{"formula": "OH-terminated amorphous SiO2 (4.1 OH nm⁻²)", "case": "tetrakis(dimethylamido)zirconium adsorbed on a full inhibitor layer of bis(dimethylamino)dimethylsilane (bound by SiMe2(NMe2)2 + H* → SiC4H12N* + C2H7N; 2.1 per nm²), 1.45 nm² supercell, gas pressure 10 Pa", "xc": "transition-state theory on rev-vdW-DF2//r²SCAN+rVV10", "remark": "not checked against measurements; one patch of a glass that a learned potential made; the slab has a lower form; with estimated vibrations", "log10 θeq of the intact molecule at 250 °C, neglecting reactions": -9.7}
{"formula": "gas-phase reaction Ge(dmamp)2 → Ge(dmamp) + dmamp", "case": "dmamp: 1-dimethylamino-2-methyl-2-propoxo", "xc": "PBE0-D3(BJ)", "d_reactant(Ge-O), leaving ligand [Å]": 1.872, "d_reactant(Ge-N), leaving ligand [Å]": 2.536, "total Mayer-Wiberg bond order to the leaving ligand": 0.93, "relaxed force constant of the dissociating bond [N/m]": 214, "q_Bader(LG), reactant (LG = leaving group) [e]": -0.64, "De (frozen fragment geometries) [kJ/mol]": 419}